DFT results

ωB97M-V//ωB97X-D3(BJ) gives the reaction TeCl3⁺(g) → TeCl2⁺(g) + Cl(g) (remark: not checked against measurements) a dissociation energy at 0 K of 2.57 eV.
RPBE gives Cl at the coincidence interface of Rh(111) with Si-terminated 3C-SiC(111) (one solute atom per 0.75 nm², matched at 4:3 surface cells, rotated by 30°, SiC strained by 0.7% and 0.7%) (remark: the same calculation in r2SCAN missed its lab check; an idealized interface, with no sites tried inside the SiC; the conductor would break within itself first) a Rice-Wang change in the work of separation per solute atom (negative if embrittling) (solute on the Rh fracture surface) of -3.67 eV.